DFT results

| Crystal | Space group | System | Method | Enthalpy referenced to the body-centred cubic phase [meV per atom] |
|---|---|---|---|---|
| hcp Mn | P63/mmc | at 6 GPa | PET-OMat-S (machine-learned potential) | -82.32 |